Compound	System	Functional	Remark	Cross section at the 1st of 2 maxima in the O K-edge NEXAFS spectrum [Mb]	O K-edge absorption cross section at the 2nd of 2 peaks [Mb]
amorphous In-Ga-Zn-O (In:Ga:Zn = 5:1:3)	O atom (neighbours Zn at 1.96 Å (which has 4 O), Zn at 1.98 Å (4 O), In at 2.16 Å (5 O), In at 2.28 Å (6 O)), pristine, quenched model 3, 1 eV broadening, energies calibrated against the measured ZnO peak	LAK with a full core hole on r2SCAN geometries	not checked against measurements; a learned potential made the glass	1.21	0.75